Computed values

compound, space group, theory, result
Ni9S8, Fm-3m, r2SCAN, computed energy band gap 0.00 eV
CuAu6Ga2, C2/m, r2SCAN, average Cu Bader charge 0.32 e; average Au Bader charge -0.30 e; average Ga Bader charge 0.75 e